* gas-phase dissociative ionization e⁻ + SiH3(CH2SiMe3) → SiH3 + CH2SiMe3⁺ (rearranged) + 2 e⁻: r²SCAN-D4//ωB97X-D3(BJ) (remark: not checked against measurements) thermochemical threshold energy at 0 K 10.00 eV
* gas-phase EI fragmentation MoOCl + e⁻ → [MoCl]⁺ + O + 2e⁻: CCSD(T)//ωB97X-D3(BJ) (remark: not checked against measurements; some of this molecule's thresholds have a large triples correction) thermochemical threshold energy at 0 K 14.50 eV
* the gas-phase ion-pair formation e⁻ + GeH3(NH2) → GeH2(NH2)⁺ + H⁻ + e⁻: ωB97M-V//ωB97X-D3(BJ) (remark: not checked against measurements) thermochemical threshold energy at 0 K 9.45 eV
* the gas-phase ion-pair formation e⁻ + BF(NH2) → B(NH2)⁺ + F⁻ + e⁻: PBE0-D3(BJ)//ωB97X-D3(BJ) (remark: not checked against measurements) thermochemical threshold energy at 0 K 11.32 eV
* the gas-phase dissociative ionization e⁻ + AlH(SH) → AlH⁺ + SH + 2 e⁻: B2GP-PLYP-D3(BJ)//ωB97X-D3(BJ) (remark: not checked against measurements) thermochemical threshold energy at 0 K 10.75 eV
* gas-phase DEA reaction CrOCl3 + e⁻ → CrCl3 + O⁻: PBE0-D3(BJ)//ωB97X-D3(BJ) (remark: not checked against measurements) thermochemical threshold energy at 0 K 2.29 eV
* the gas-phase dissociative electron attachment e⁻ + ReO2Cl → ReOCl + O⁻: B2GP-PLYP-D3(BJ)//ωB97X-D3(BJ) (remark: not checked against measurements) thermochemical threshold energy at 0 K 5.65 eV
* electron ionization of gaseous Zn(GeH3)Cl with neutral loss of ZnCl to leave GeH3⁺ and 2 free electrons: CCSD(T)//ωB97X-D3(BJ) (remark: not checked against measurements) thermochemical threshold energy at 0 K 11.02 eV
* gas-phase dissociative ionization e⁻ + SiH3(iPr-amd) → SiH2(iPr-amd) + H⁺ + 2 e⁻, iPr-amd: N,N'-diisopropylacetamidinato: ωB97M-V//ωB97X-D3(BJ) (remark: not checked against measurements) thermochemical threshold energy at 0 K 17.16 eV
* gas-phase dissociative ionization e⁻ + Zr(OEt) → Zr + OEt⁺ (rearranged) + 2 e⁻: CCSD(T)//ωB97X-D3(BJ) (remark: not checked against measurements; an atom's spin-orbit lowering may be too small) thermochemical threshold energy at 0 K 11.27 eV
* electron-attachment-induced fragmentation of vapor-phase SbFBr2 into SbBr2⁻ and neutral F: B2GP-PLYP-D3(BJ)//ωB97X-D3(BJ) (remark: not checked against measurements; a ground state's spin is unsure) thermochemical threshold energy at 0 K 2.54 eV
* gas-phase dissociative ionization e⁻ + MoCp2Cl → MoCp2⁺ + Cl + 2 e⁻: r²SCAN-D4//ωB97X-D3(BJ) (remark: not checked against measurements) thermochemical threshold energy at 0 K 9.40 eV